Calculations on a free-standing (110) nanofilm (thickness 1.21 nm) of elemental rhodium (Rh) [Fm-3m, no. 225] (9-atomic-layer slab, ordered N adsorption on the top side at a coverage of 9.8 × 10¹⁴ atoms/cm²) with RPBE on rescaled r2SCAN geometries (remark: functionals differ widely on its moments) yield a highest atom-resolved magnetic moment of 0.00 μB.
Calculations on the reaction CH3CH(CH3)OH* → CH3CH(CH2)OH* + H* on Ir(111) precovered with 2.5 Me-amd per nm² (1.61 nm² cell, Me-amd: N,N'-dimethylacetamidinate) with RPBE//rev-vdW-DF2 (remark: any barrier to entering the layer is left out) yield an E_TS relative to the gas-phase reactant of 1.67 eV.
With rev-vdW-DF2, we obtain for inward diffusion of H at the Si-terminated C49-TiSi2(021) surface (axes a < c < b, the most weakly bound atom of an adsorbed layer of 9.8 H atoms/nm² (8 per cell), with the others left on the surface, from its most stable site on the surface to that up to 2.37 Å deep) (remark: not checked against measurements; the real surface would probably be partly covered by its own adatoms) a ZPE-uncorrected overall barrier of 1.06 eV, a zero-point energy (ZPE) contribution to the activation barrier of 0 eV and a ν_0(300 °C) of 8.7e+12 s⁻¹.
Calculations on the reaction 1/2 O2(g) → O(surface) on diamond(111), with one H on each top C atom, after adsorbing 1.1 O per nm² (surface area of 0.88 nm² per cell) with RPBE//r2SCAN+rVV10 (remark: r2SCAN+rVV10 missed its lab check on metals) yield a mean reaction energy between zero coverage and this coverage of -1.20 eV.
Calculations on substitutional In on the Al site at the Al-core 30° Shockley partial in aluminium arsenide (AlAs) [F-43m, no. 216] (Burgers vector 1/6⟨112⟩, line along ⟨110⟩, glide plane (111), core structure: glide set, with its core atoms paired along the line, one defect per 16.1 Å of line) with r2SCAN (remark: this method missed its lab check in Si) yield a binding energy to the dislocation in charge state 0 (positive = attractive) of 0.21 eV.
Calculations on the reaction O-V(NEtMe)3* → O-VH(NEtMe)2* + MeN=CHMe (β-hydride elimination; following O-H* + V(NEtMe)4 → O-V(NEtMe)3* + HNEtMe; the grafted V is bonded to one O of the surface) on α-cristobalite SiO2(101) with 4.9 single silanols per nm² (1.63 nm² cell) with HSE06-D3(BJ)//r2SCAN+rVV10 (remark: not checked against measurements) yield an energy change of reaction, final state = separated products of 2.24 eV, a ΔE_rxn (adsorbed products, before desorption) of 1.36 eV and an E_des (product) of 0.88 eV.
With r2SCAN-D4//ωB97X-D3(BJ), we obtain for the reactant complex of the gas-phase protolysis Ir(Me-amd)(CO)2 + HCl → IrCl(CO)2 + HMe-amd (singlet; HMe-amd: N,N'-dimethylacetamidine, Me-amd: N,N'-dimethylacetamidinate) (remark: not checked against measurements) an enthalpy relative to the separated reactants at 298 K of -40.9 kJ/mol.
Calculations on B diffusion along the Σ17 (530)[001] symmetric tilt grain boundary in bcc W with RPBE (remark: the same calculation in r2SCAN missed its lab check) yield a migration activation energy E_m of the B interstitial along [001] of 2.55 eV and a migration activation energy E_m of the B interstitial along [3-50] of 2.80 eV.
Calculations on a free-standing (111) nanofilm (thickness 3 nm) of nickel (Ni) [Fm-3m, no. 225] (15-layer slab at 300 K, current in the [1-21] direction) with RPBE on rescaled PBEsol geometries (remark: not checked against measurements) yield a ballistic conductance divided by width (G_b/W) of 57.3 G₀/nm, a ballistic conductance normalised to cross-sectional area of 1.44 ×10¹⁵ S/m², a ratio of ballistic conductance per cross-sectional area to that of the bulk of 0.834, a conductivity relative to bulk at the same constant relaxation time of 0.846 and a percentage of ballistic conductance carried by majority-spin electrons of 32 %.
Calculations on a Zn atom (bonded to 4 O; 3.10 Å from the defect) at an O vacancy with one H 4.8 Å away (charge -1; as H on metal; the missing O was bonded to 1 In and 2 Zn; the metals nearest to the vacant site are In at 1.4 Å, Zn at 2.0 Å, Zn at 2.5 Å, Zn at 3.1 Å and Zn at 3.3 Å) in amorphous In-Ga-Zn oxide (In:Ga:Zn = 1:1:2) with r2SCAN (remark: not checked against measurements; a learned potential made the glass; metals trap two of the electrons, and in HSE06 such forms are almost never as stable as charge +1; without the cell's charged background, about 0.2 eV higher per unit of positive charge; with the core hole its sign may differ) yield an initial-state Zn 1s binding energy relative to the average for zinc in the defect-free film of 0.24 eV and an initial-state Zn 1s core-level shift (CLS) from the same atom's binding energy in the pristine structure of 0.10 eV.
With PBEsol, we obtain for Ga diffusion in bulk Ru (remark: the same calculation in r2SCAN missed its lab check) an energy of substitutional Ga relative to the lowest-energy Ga configuration there of 0.00 eV and an energy of the Ga_Ru–v_Ru pair above the most favourable Ga configuration there of 2.70 eV.
With r2SCAN, we obtain for bromine hopping between interstitial positions in gallium monophosphide (GaP) (path: the lowest for long-range travel, charge +1) (remark: not checked against measurements) a ΔP_min, lowest principal value of the transition-state elastic dipole tensor less the orientational average of the ground-state one (P > 0 for expansion) of -1.8 eV, a middle principal value of the elastic dipole difference between the transition state and the orientational average of the ground state, positive for expansion of 0.4 eV and a max. principal value of the migration dipole tensor, transition state minus orientational average of the ground state (> 0 for expansion) of 8.3 eV.
Calculations on AlF* + H* → Al* + HF* on the Pt(111) surface with harmonic transition-state theory on optB88-vdW//rev-vdW-DF2 (remark: the same calculation in rev-vdW-DF2 missed its lab check on barriers; no saddle, and the path may rise further) yield a log10 of the forward rate constant in s⁻¹ at 200 °C, per site at unit coverages of -10.6, a log10 of the forward rate constant in s⁻¹ at 300 °C, per site at unit coverages of -6.0, a log10 of the forward rate constant in s⁻¹ at 400 °C, per site at unit coverages of -2.7 and a lg(k_rev/s⁻¹) at 300 °C, site-normalised, unit coverages of 13.1.
With TASK, we obtain for missing O atom near the interface of amorphous Y2O3 with amorphous SiO2 (at a depth of 5.6 Å in amorphous SiO2 from interface 1, 2-fold coordinated by Si) (remark: one site in one model; a metastable level in HSE06; includes a wider rearrangement of the stack; an unsure charge correction; the same calculation in HSE06 missed its lab check) an E_t − E_v (+2/+1), a-Y2O3 of 2.73 eV.
Calculations on the reaction Ti(NMe2)3* → Ti(NMe2)2* + NMe2* (further dissociation; following Ti(NMe2)4 → Ti(NMe2)3* + NMe2*; the grafted Ti is bonded to three O of the surface) on bare anatase TiO2(101) (1.16 nm² cell) with r2SCAN+rVV10 (remark: charges from the smooth valence density) yield a Bader charge on the reacting N atom in the transition state of -1.22 e.
With r2SCAN+rVV10, we obtain for Sc,W-codoped polar orthorhombic ZrO2 (Pca2₁) with 12.5% Sc and 6.25% W on the cation sites (mechanically free, single Zr26Sc4W2O64 SQS, monodomain, long axis as 1, polarization as 3, sign of P taken from the fluorite reference) a clamped-ion piezoelectric stress constant e33 of 0.64 C/m2, an internal-relaxation part of the piezoelectric stress coefficient e33 of -2.54 C/m2 and an unrelaxed-ion elastic constant C33 of 429 GPa.